PBEsol gives Nb cluster with 5 atoms on W(110) (most stable configuration found, no reaction with the surface) (remark: the same calculation in r2SCAN+rVV10 missed its lab check; the program warned about an electronic state) a per-atom atomisation energy of the adsorbed cluster into gas-phase atoms, leaving the clean slab of 7.59 eV.
HISS gives O vacancy close to the Si(110)/SiO2 interface (5.5 Å deep in amorphous SiO2 measured from interface 2, site bonded to 2 Si atoms, Fermi level at the VBM of Si, O2 molecules as reservoir) (remark: one site in one model; not checked against measurements) a formation energy (q = +1) of 7.68 eV and a formation energy (q = 0) of 6.53 eV.
r2SCAN predicts that an O atom (bonded to 3 In and 1 Zn; 3.45 Å from the defect) at interstitial H (charge -1; as a hydroxyl; nearest metals Zn at 2.3 Å, Zn at 2.6 Å, Zn at 2.6 Å, Zn at 2.6 Å and Zn at 2.7 Å) in amorphous InZnO_x (In/Zn = 1/2) (remark: not checked against measurements; a learned potential made the glass; it may ionize in a larger cell; metals trap two of the electrons, and in HSE06 such forms are almost never as stable as charge +1; without the cell's charged background, about 0.2 eV higher per unit of positive charge; with the core hole its sign may differ) has an O 1s binding energy shift without final-state effects, relative to the O average in the defect-free film of -0.05 eV and an initial-state chemical shift of the O 1s XPS binding energy from the same atom's defect-free value of 0.04 eV.
r2SCAN+rVV10 on rev-vdW-DF2 geometries predicts that an ordered monolayer of the sulfonic acid C18H38O3S (R-SO3H → RSO3* + H*, R = octadecyl, H* on a surface anion) on bare Cu2O(111) (4.84 molecules per nm², 3 per cell) (remark: this kind of calculation missed its lab check; such changes were mostly too negative; a non-stoichiometric surface may be more stable; not every molecule is bonded to the surface; protons moved, so the layer isn't quite the equation's product; includes a rearrangement of the surface) has a ΔΦ (vacuum level shift, no band bending) of -1.44 eV.
harmonic transition-state theory on RPBE//rev-vdW-DF2 predicts that the reaction SiClF* → SiF* + Cl* on Si/Ti-terminated C54-TiSi2(131) (axes a < b < c) (remark: no saddle was found on the path) has a log10(k_1/s⁻¹), forward step, T = 200 °C of 13.0, a log10(k_1/s⁻¹), forward step, T = 300 °C of 13.1, a log10(k_1/s⁻¹), forward step, T = 400 °C of 13.1 and a 300 °C reverse rate constant per site at unit coverages, log10(k/s⁻¹) of 7.8.
BEEF-vdW on rev-vdW-DF2 geometries predicts that an ordered monolayer of the alcohol C12H26O (R-OH → RO* + H*, R = dodecyl, H* on a surface anion) on bare α-Al2O3(0001) (5.11 molecules per nm², 1 per cell) (remark: not checked against measurements) has a monolayer formation energy per molecule from the uncoated substrate and the vapor (negative values favorable) of -2.13 eV.
ωB97X-D3(BJ) gives the precursor complex for gas-phase conversion of MoOF4 and SiH(NH2)3 into MoH(O)F3 and SiF(NH2)3 (singlet; second reactant: a molecular model of a hydride on nitride; surface modeled: silicon nitride) a d(Mo–F) for the bond broken by the reaction of 1.85 Å, a Mayer bond order (MBO) of the Mo–F bond cleaved during the reaction of 0.88, a d(Si–H) for the bond broken by the reaction of 1.48 Å, a Mayer bond order (MBO) of the Si–H bond cleaved during the reaction of 0.97, a r_Mo–H (bond formed during the reaction) of 3.79 Å and a Mayer bond order (MBO) of the Mo–H bond created during the reaction of 0.00.
r2SCAN gives the fcc-Al(111)/CsCl-structured RhAl(110) heterointerface (bottom-up, matched 13:7 in-plane cells, ≤ 1.3% lattice strain, aligned close-packed directions) (remark: this method missed its lab check; an idealized interface) a W_ad (RhAl on Al) of 2.75 J m-2.
scalar-relativistic MP2 predicts that the Ag–Hg pair (neutral atoms, isolated) (lowest electronic state found, classical scattering, repulsive part of the potential, vs. center-of-mass energy) (remark: not checked against measurements) has a σ_m at 100 eV of 5.77 Å².
RPBE gives W cluster with 5 atoms on Cu(100) (most stable configuration found, no reaction with the surface) (remark: the same calculation in r2SCAN+rVV10 missed its lab check; rests on an intact structure that is metastable against reacting with the surface) an E_b/n relative to isolated adatoms (positive = attractive) of 2.48 eV, an energy required to detach a single atom from the cluster onto the bare surface as an isolated adatom of 2.86 eV, a per-atom energy with the bulk metal as zero of 2.20 eV, a per-atom atomisation energy of the adsorbed cluster into gas-phase atoms, leaving the clean slab of 5.46 eV and an E_3 + E_2 − E_N (adsorbed clusters, N the total number of atoms) of 3.03 eV.
scalar-relativistic r2SCAN gives a homonuclear pair of neutral iron atoms in isolation (spin-polarized (unrestricted), lowest state found) an expectation value of the total spin-squared operator S² at r = 0.6 Å of 6.00, an expectation value of the total spin-squared operator S² at r = 0.7 Å of 6.02, an expectation value of the total spin-squared operator S² at r = 0.8 Å of 6.02, an expectation value of the total spin-squared operator S² at r = 0.9 Å of 2.15, an expectation value of the total spin-squared operator S² at r = 1 Å of 2.01 and an expectation value of the total spin-squared operator S² at r = 1.1 Å of 2.01.
r2SCAN+rVV10 predicts that anatase TiO2 ((001) film strained 50% of the way to the lattice of SrRuO3, space group I41/amd) (remark: not checked against measurements) has a fraction of O character at the top of the valence band of 0.97 and a fractional contribution of titanium to the conduction band edge of 0.98.
DD-PBE0 on HSE06 geometries gives a Ti-on-Hf substitution (Ti_Hf) in monoclinic hafnium zirconate [Pc, no. 7] (polar orthorhombic phase, Hf and Zr in alternate (001) planes, charge -1, spin 1/2, about C1 symmetry, nucleus: Ti with 7 O at 2.03 to 2.42 Å, part of the defect and with the most spin) (remark: transition-metal guests' couplings missed their lab check; the orbital term is left out, and may be large) an anisotropic HFCC b(⁴⁷Ti) in A∥ = A_iso + 2b of 17.9 MHz.
optB88-vdW//r2SCAN+rVV10 predicts that the reaction RuO4 → RuO3* + O* at a full inhibitor layer of butylamine (bound by BuNH2 → C4H10N* + ½ H2; 2.5 per nm²) on bare ruthenium(0001) (lateral cell area: 1.57 nm²) (remark: not checked against measurements; its electronic state is in doubt) has a reaction energy before product desorption, relative to the separated reactants of -4.44 eV.
r2SCAN gives O at an interstitial site in amorphous In-Zn oxide (In:Zn = 5:1 at. ratio) (peroxide configuration when the defect charge is 0, one O coordinated to In at 2.12 and 2.19 Å, the other to In at 2.18 and 2.42 Å, Fermi energy at the conduction band edge, relative to ½O2) (remark: a learned potential made the glass; not checked against measurements, and a related check on crystals missed; a single hole may be bound too weakly; one site in one model) a defect formation energy, q = -1 of 0.67 eV.
r2SCAN predicts that Ti substituting for Al at a prismatic stacking fault (PSF) on (11-20) in hexagonal aluminium nitride [P6_3mc, no. 186] (1/2[1-101] shift, net charge +1 in units of the elementary charge) has a QTAIM charge of Ti in the site adjacent to the fault plane of 2.04 e, a nearest-neighbor distance of Ti on the site nearest the fault plane of 1.919 Å, a titanium Bader net charge away from the fault (bulk-like site) of 2.05 e and a nearest-neighbor distance of Ti far from the fault of 1.915 Å.
optB88-vdW//r2SCAN+rVV10 predicts that the reaction O-H* + SiPh(OMe)3 → O-SiPh(OMe)2* + MeOH (SiPh(OMe)3 = trimethoxy(phenyl)silane) on methylated a-SiO2 slab modeling SiOCH, bearing 2.8 Si-CH3 groups and 1.4 OH groups per nm² (lateral cell area: 1.45 nm²) (remark: not checked against measurements; one patch of a glass that a learned potential made; the slab may have a lower form) has a reaction energy before product desorption, relative to the separated reactants of -1.26 eV, an overall reaction energy, separated reactants to separated products of -0.71 eV, a ΔE, separated reactants → separated products, annealed surface of -0.93 eV and an energy of desorption of the volatile product of 0.55 eV.
LAK on r2SCAN geometries predicts that a Zn atom (neighbours O at 1.91, 1.96, 2.01 and 2.02 Å; nearest metal In at 2.86 Å; 4.79 Å from the defect) at an O vacancy (charge +1; the missing O was bonded to 4 Zn; nearest metals Zn at 1.8 Å, Zn at 2.1 Å, Zn at 2.3 Å, Zn at 2.6 Å and Zn at 3.6 Å) in amorphous InZnO_x (In/Zn = 1/5) (remark: a learned potential made the glass; it may ionize in a larger cell; this form is never the stable one in HSE06) has a s-projected atomic spin population (PAW sphere) of 0.004 electrons, a n_p↑ − n_p↓ within the atomic PAW sphere of 0.003 electrons and a spin-up minus spin-down d occupation in the atom's PAW sphere of 0.002 electrons.
r2SCAN gives an In atom (bonded to 6 O; 2.97 Å from the defect) at interstitial H (charge +1; as a hydroxyl; nearest metals Zn at 2.4 Å, Zn at 2.4 Å, In at 2.5 Å, Ga at 2.6 Å and Ga at 2.9 Å) in amorphous InGaZnO4 quenched at 3 K/ps (remark: not checked against measurements; a learned potential made the glass; includes a lasting rearrangement of the glass; without the cell's charged background, about 0.2 eV higher per unit of positive charge; with the core hole its sign may differ) an In 1s binding energy shift without final-state effects, relative to the In average in the defect-free film of -0.43 eV and an initial-state chemical shift of the In 1s XPS binding energy from the same atom's defect-free value of 0.07 eV.
LAK on r2SCAN geometries predicts that an O atom (bonded to 4 In; 3.56 Å from the defect) at an O vacancy holding one H (charge -1; as H on metal; the missing O was bonded to 4 In; nearest metals In at 2.2 Å, In at 2.4 Å, In at 2.5 Å, In at 2.6 Å and In at 2.6 Å) in non-crystalline In–Ga–Zn oxide with [In]:[Ga]:[Zn] = 10:1:1 (remark: such values missed their lab check; a learned potential made the glass; it may ionize in a larger cell; metals trap two of the electrons, and in HSE06 such forms are almost never as stable as charge +1) has a ¹⁷O C_Q of -1.63 MHz.
rev-vdW-DF2//r2SCAN+rVV10 predicts that the reaction Al* + NH3(g) → Al(NH3)* at a top Al atom (originally bonded to 5 F) on α-AlF3(01-12) (CN = 5 site) (lateral cell area of 1.92 nm²) (remark: not checked against measurements) has an energy change on ligand uptake of -2.29 eV.
ωB97M-V/SMD//B3LYP-D4 gives the second intermediate in the aqueous cleavage of the Si-O bond of Si(NHSiH3)(OSiH3)(OH)-OSiH3 (a cluster model of silicon oxynitride) by HF (3 further explicit waters, etchant at 1 mol/L, associative path; at this point: adduct) a Wiberg bond order (WBO) of the silicon–oxygen bond to the leaving group of 0.67, an IAO partial charge of the central Si of 1.88 e, an IAO charge q(O) of the leaving atom of -1.01 e and a Wiberg bond index of the newly formed Si–F bond of 0.52.
HSE06 on r2SCAN+rVV10 geometries predicts that layered hexagonal (held flat) AlN with Mg on 2.08% of the cation sites and O on 2.08% of the anion sites (stress-free, one quasi-random Al47MgN47O cell) (remark: not checked against measurements) has a valence-band maximum relative to that of the wurtzite phase, aligned at the anions of 1.11 eV and a conduction band edge position relative to the wurtzite conduction band edge, aligned at the anions of 0.35 eV.
r2SCAN predicts that interstitial Ni in cubic SrTiO3 [Pm-3m] has a minimum Ni–O interatomic distance in charge state +4 of 1.79 Å, a minimum Ni–O interatomic distance in charge state +3 of 1.77 Å and a minimum Ni–O interatomic distance in charge state +1 of 1.98 Å.